compound  symmetry  case  theory  remark  E<sub>f</sub> [eV]
ScInN2  P-4m2  neutral F interstitial, 32-atom cell, from the pure elements  DFT-HSE06  doubtful: it includes the strain energy of another functional's geometry  -0.39
Ru<sub>3</sub>PtPd<sub>2</sub>Si<sub>3</sub>  Pm  neutral Si-on-Pd antisite (SiPd) (3-fold site), 36-atom supercell, referenced to the pure elements  DFT-HSE06  doubtful: it includes the strain energy of another functional's geometry  -0.35
Ni<sub>4</sub>AuAgIn<sub>6</sub>  P2/m  neutral Ag-on-Ni antisite (AgNi) (site 3 of 4), 36-atom supercell, referenced to the pure elements  PET-OMat-S (machine-learned potential)  -  0.62
Cs<sub>2</sub>KRhF<sub>6</sub>  Fm-3m  neutral vacancy on the Cs sublattice (VCs), 40-atom supercell, referenced to the pure elements  r²SCAN+D3(BJ)-ATM  -  4.80
La<sub>6</sub>PtSe<sub>3</sub>S<sub>2</sub>  P-1  neutral vacancy on the Se sublattice (VSe) (site 2 of 2), 36-atom supercell, referenced to the pure elements  r²SCAN+D3(BJ)-ATM  doubtful: it includes the strain energy of another functional's geometry  5.26
SrPdAg<sub>4</sub>  F-43m  neutral Pd-on-Ag antisite (PdAg), 24-atom supercell, referenced to the pure elements  MACE-MPA-0 (machine-learned potential)  -  -0.33
Sr<sub>3</sub>GeO  Imma  neutral O self-interstitial (O<sub>i</sub>), 30-atom supercell, referenced to the pure elements  MACE-MPA-0+D3(BJ) (machine-learned potential)  -  -3.98
Ca<sub>4</sub>ZnSn<sub>2</sub>  R-3m  neutral Sn-on-Zn antisite (SnZn), 28-atom supercell, referenced to the pure elements  AM05  doubtful: it includes the strain energy of another functional's geometry  -0.08
CdSnZn2O4  Pm  neutral Cd-on-Zn antisite (site 2 of 2), 32-atom cell, from the pure elements  PET-MAD-S 1.6+D3(BJ) (machine-learned potential)  doubtful: a label or description may not fit the structure that was computed  1.03
Au<sub>2</sub>Ag<sub>2</sub>SnBi  I4mm  neutral Sn-on-Bi antisite (SnBi), 30-atom supercell, referenced to the pure elements  r²SCAN+SOC  doubtful: it includes the strain energy of another functional's geometry  -0.36
NaBaHgSb  F-43m  neutral vacancy on the Hg sublattice (VHg), 32-atom supercell, referenced to the pure elements  BLYP  -  0.70
La<sub>2</sub>ScFeO<sub>6</sub>  P-1  neutral O self-interstitial (O<sub>i</sub>), 30-atom supercell, referenced to the pure elements  DFT-PBEsol  not the ground state  1.09
HfTi3C2  P63/mmc  neutral N interstitial, 48-atom cell, from the pure elements  DFT-r2SCAN  doubtful  -3.96
Nb<sub>2</sub>Pt<sub>3</sub>S<sub>6</sub>Se<sub>4</sub>  P3m1  neutral Pt-on-S antisite (PtS) (site 3 of 6), 45-atom supercell, referenced to the pure elements  rVV10  -  1.07
Ca<sub>2</sub>TaPt<sub>3</sub>Ge<sub>4</sub>  P-4m2  neutral vacancy on the Pt sublattice (VPt) (8-fold site), 30-atom supercell, referenced to the pure elements  PET-MAD-S 1.6 (machine-learned potential)  -  2.83
AuAg<sub>8</sub>In<sub>3</sub>  P3m1  neutral In-on-Au antisite (InAu), 48-atom supercell, referenced to the pure elements  DFT-HSE06  doubtful: it includes the strain energy of another functional's geometry  -0.37
Fe<sub>4</sub>CoNi<sub>3</sub>B<sub>4</sub>  Amm2  neutral interstitial H (H<sub>i</sub>), 36-atom supercell, referenced to the pure elements  DFT-HSE06  doubtful: it includes the strain energy of another functional's geometry  0.53
Ca<sub>5</sub>Ag<sub>2</sub>Al  Fmmm  neutral vacancy on the Al sublattice (VAl), 32-atom supercell, referenced to the pure elements  DFT-HSE06  doubtful: it includes the strain energy of another functional's geometry  1.08
ordered Hf<sub>0.625</sub>Ti<sub>0.375</sub>C  P1  neutral vacancy on the Ti sublattice (VTi) (site 1 of 3), 48-atom supercell, referenced to the pure elements  DFT-PBEsol  -  9.46
CdInGaSe<sub>2</sub>Te<sub>2</sub>  C2  neutral vacancy on the Te sublattice (VTe), 35-atom supercell, referenced to the pure elements  r²SCAN+D4  -  2.23
Na4MoN2O2  P-1  neutral O vacancy (4-fold site), 36-atom cell, from the pure elements  DFT-PBEsol  -  4.82
CaMg<sub>6</sub>Y<sub>2</sub>  P-31m  neutral Mg self-interstitial (Mg<sub>i</sub>), 54-atom supercell, referenced to the pure elements  PET-MAD-S 1.6 (machine-learned potential)  -  0.28
Ba<sub>5</sub>In<sub>2</sub>Sn  Fmmm  neutral In-on-Sn antisite (InSn), 32-atom supercell, referenced to the pure elements  DFT-HSE06  doubtful: it includes the strain energy of another functional's geometry  0.89
Nb<sub>4</sub>WSe<sub>10</sub>  Cm  neutral vacancy on the Nb sublattice (VNb) (site 4 of 4), 45-atom supercell, referenced to the pure elements  r²SCAN+rVV10  -  4.99
CuCdAlS<sub>3</sub>  Cm  neutral vacancy on the S sublattice (VS) (next to 1 Al, 2 Cd and 1 Cu), 36-atom supercell, referenced to the pure elements  DFT-HSE06  doubtful: it includes the strain energy of another functional's geometry  2.71
HfMo2  Fd-3m  neutral Mo vacancy, 24-atom cell, Hf-rich  DFT-r2SCAN  -  3.32
Ti<sub>5</sub>InGa<sub>2</sub>  I4/mcm  neutral In-on-Ti antisite (InTi) (11-fold site), 32-atom supercell, referenced to the pure elements  DFT (LDA)  doubtful: it includes the strain energy of another functional's geometry  0.25
AgTlSn<sub>2</sub>Cl<sub>6</sub>  P1  neutral Ag-on-Sn antisite (AgSn) (6-fold site), 30-atom supercell, referenced to the pure elements  BLYP  doubtful: it includes the strain energy of another functional's geometry  1.63
CaRhNiSi<sub>2</sub>  I-4m2  neutral Rh-on-Si antisite (RhSi), 25-atom supercell, referenced to the pure elements  DFT-HSE06  doubtful: it includes the strain energy of another functional's geometry  1.21
ordered Ge<sub>0.125</sub>Si<sub>0.875</sub>  Pmn2<sub>1</sub>  neutral Si self-interstitial (Si<sub>i</sub>), Si-rich environment, 32 atoms per supercell  revTPSS  doubtful: it includes the strain energy of another functional's geometry  3.17
Ti<sub>3</sub>InO  Cmcm  neutral Ti-on-In antisite (TiIn), 30-atom supercell, referenced to the pure elements  r²SCAN+D3(BJ)-ATM  -  0.65
Ca<sub>2</sub>LaFeO<sub>6</sub>  R-3  neutral Ca-on-La antisite (CaLa), 40-atom supercell, referenced to the pure elements  optPBE-vdW  not the ground state; doubtful: it includes the strain energy of another functional's geometry  2.53